r²SCAN+rVV10 predicts that the (11-20) CdMg4Te5 surface (P3m1) has a specific surface energy of 0.42 J/m2.
r2SCAN meta-GGA gives the (001) Fe9Ge2Zn surface (I4/mmm) a specific surface energy of 1.93 J/m2.
r2SCAN meta-GGA predicts that the (101) GeLa2Pt3 surface (Pmm2) has a specific surface energy of 1.12 J/m2.
r2SCAN meta-GGA gives the (110) sillenite Bi12GeO20 surface (remark: perhaps lowered by a distortion) a specific surface energy of 0.81 J/m2.
r2SCAN meta-GGA predicts that the (101) CuGd2O4 surface (I4/mmm) has a specific surface energy of 1.20 J/m2.
r2SCAN meta-GGA predicts that the (10-14) surface of calcite-type GaBO3 (R-3c) has a specific surface energy of 0.87 J/m2.
r2SCAN meta-GGA gives the (112) surface of Tb6RhCd5 (Immm) a specific surface energy of 1.13 J/m2.
r2SCAN meta-GGA predicts that the (10-13) In2SeTe surface (P-6m2) has a specific surface energy of 0.40 J/m2.
r2SCAN meta-GGA predicts that the (100) Fe4Nb4Si7 surface (I4/mmm) has a specific surface energy of 2.16 J/m2.
r2SCAN meta-GGA predicts that the (0001) AlSe3Si surface (P-31m) has a specific surface energy of 0.03 J/m2.
r2SCAN meta-GGA gives the (0001) AsTe5Zr4 surface (R-3m) a specific surface energy of 0.06 J/m2.
r2SCAN meta-GGA predicts that the (010) AlAsGa2Te3 surface (Cm) has a specific surface energy of 0.29 J/m2.
r2SCAN meta-GGA predicts that the (107) Hf2Zn surface (I4/mmm) has a specific surface energy of 1.96 J/m2.
r²SCAN+U predicts that the (10-14) calcite-type BFeO3 surface (R-3c) has a specific surface energy of 0.86 J/m2.
r2SCAN meta-GGA gives the (312) Al5PaRh surface (P4/mmm) a specific surface energy of 1.80 J/m2.
r2SCAN meta-GGA predicts that the (021) AgIn2Y surface (Cmcm) has a specific surface energy of 0.89 J/m2.